Simulation summary

crystal, symmetry, method, mean atomic volume [Å³ per atom]
rhombohedral Cu2MoBr6, R-3, r²SCAN+D3(BJ), 26